Calculated properties

compound; space group; system; theory; remark; result; lab value
VSi2; I4/mmm; -; DFT (PBEsol); -; "electronic density of states near the Fermi level (within about 0.2 eV) 0.398 states/eV per atom; Fermi-surface average of v_F 5.081 10⁵ m/s; modulus of rigidity (Hill average) 136.7 GPa; modulus of elasticity (Hill average) 329.0 GPa; c11 260.7 GPa; c12 176.0 GPa"; VSi2 (P6222): shear modulus 142 GPa, Young's modulus 331 GPa
LuAl2Ga6; P6/mmm; -; r2SCAN meta-GGA; doubtful: the k-mesh, or the interpolation on it, may be too coarse; electronic density of states near the Fermi level (within about 0.2 eV) 0.337 states/eV per atom; -
PbSi2C2; R3m; -; r2SCAN+rVV10; -; electronic density of states near the Fermi level (within about 0.2 eV) 0.180 states/eV per atom; -
Zr3TaC2N2; R-3m; -; WC; -; electronic density of states near the Fermi level (within about 0.2 eV) 0.301 states/eV per atom; -
Mg2B3; C2/m; -; r2SCAN meta-GGA; -; electronic density of states near the Fermi level (within about 0.2 eV) 0.398 states/eV per atom; -
Hg3WN4; I-42m; -; vdW-DF3-opt2; -; electronic density of states near the Fermi level (within about 0.2 eV) 0.175 states/eV per atom; -
V4CrCo3; P4/mmm; +2% biaxial strain in the (001) plane; DFT (PBEsol); -; "electronic density of states near the Fermi level (within about 0.2 eV) 1.061 states/eV per atom; near-E_F spin polarization 46.97 %; maximum atom-resolved spin moment 1.170 μB; average in-plane stress (tensile positive) 5.869 GPa"; -
CaCu2Ga; R-3m; on the lattice of CaCu2Al; r2SCAN meta-GGA; -; "electronic density of states near the Fermi level (within about 0.2 eV) 0.393 states/eV per atom; Fermi-surface average of v_F 7.634 10⁵ m/s; modulus of rigidity (Hill average) 31.55 GPa; modulus of elasticity (Hill average) 80.30 GPa; c11 159.4 GPa; c12 52.43 GPa"; -
CoNiAl2; Pmma; +2% biaxial strain in the (010) plane; DFT (PBEsol); -; "electronic density of states near the Fermi level (within about 0.2 eV) 0.507 states/eV per atom; strain-induced change in total energy 6.896 meV/atom; average in-plane stress (tensile positive) 5.347 GPa"; -
CeN; Fm-3m; -1% biaxial strain in the (111) plane; PBEsol+D3(BJ)+SOC; -; "electronic density of states near the Fermi level (within about 0.2 eV) 1.490 states/eV per atom; Fermi-surface average of v_F 1.923 10⁵ m/s"; -
RuPtAgAl; F-43m; -; r2SCAN+SOC; doubtful: the average over energy may be far from the value at the Fermi level itself, and can even change the other way; electronic density of states near the Fermi level (within about 0.2 eV) 0.871 states/eV per atom; -
PdPb4; Ccce; -; DFT (PBEsol); doubtful; electronic density of states near the Fermi level (within about 0.2 eV) 0.393 states/eV per atom; -